Cu2 O4 Sr1 (I4$_1$/a), native Cu interstitial (Cu$_\text{i}$), host decomposition products as atomic reservoirs by r²SCAN with HSE06 band edges (remark: further charges may be stable) => formation energy with Fermi level in mid gap 1.85 eV
K2 O12 P4 Sr1 (I-4), Li substituting for Sr (Li$_\text{Sr}$), at the chemical potential limit most favorable to the defect by r²SCAN with HSE06 band edges (remark: further charges may be stable) => formation energy with Fermi level in mid gap -0.26 eV
Hf1 Mg2 O4 (C2/m), vacant Mg site (Va$_\text{Mg}$), at the chemical potential limit most favorable to the defect by r²SCAN with HSE06 band edges => formation energy with Fermi level in mid gap 1.40 eV
chalcopyrite InGaAs$_2$, Ni substituting for Ga (Ni$_\text{Ga}$), at the chemical potential limit most favorable to the defect by r²SCAN+rVV10 with HSE06 band edges => formation energy with Fermi level in mid gap 1.42 eV
Mo1 O6 Te1 (R-3), Co substituting for Mo (Co$_\text{Mo}$), host decomposition products as atomic reservoirs by r²SCAN with HSE06 band edges (remark: further charges may be stable) => formation energy with Fermi level in mid gap 4.10 eV
sinoite (Si$_2$ON$_2$), interstitial H atom (H$_\text{i}$), at the chemical potential limit most favorable to the defect by r²SCAN with HSE06 band edges => formation energy with Fermi level in mid gap 2.19 eV
Mg1 N2 Zn2 (P-3m1), interstitial H atom (H$_\text{i}$), at the chemical potential limit most favorable to the defect by r²SCAN with HSE06 band edges => formation energy with Fermi level in mid gap 0.56 eV
Lu1 Te2 Tl1 (R-3m), vacant Lu site (Va$_\text{Lu}$), at the chemical potential limit most favorable to the defect by r²SCAN+rVV10 with HSE06 band edges => formation energy with Fermi level in mid gap -1.37 eV
As1 Sb1 Sn1 Zn1 (Cc), Sn-on-Zn antisite (Sn$_\text{Zn}$), at the chemical potential limit most favorable to the defect by r²SCAN+rVV10 with HSE06 band edges (remark: further charges may be stable) => formation energy with Fermi level in mid gap 0.96 eV
O4 V1 Y1 (I4$_1$/amd), vacant vanadium site (Va$_\text{V}$), at the chemical potential limit most favorable to the defect by r²SCAN with HSE06 band edges (remark: further charges may be stable) => formation energy with Fermi level in mid gap 5.57 eV
Al4 Ba6 O15 Sc2 (P2/c), Er substituting for Sc (Er$_\text{Sc}$), at the chemical potential limit most favorable to the defect by r²SCAN with HSE06 band edges => formation energy with Fermi level in mid gap 0.13 eV
S1 Se1 Si1 (C2/m), Al substituting for Si (Al$_\text{Si}$), at the chemical potential limit most favorable to the defect by r²SCAN+rVV10 with HSE06 band edges (remark: further charges may be stable) => formation energy with Fermi level in mid gap 0.30 eV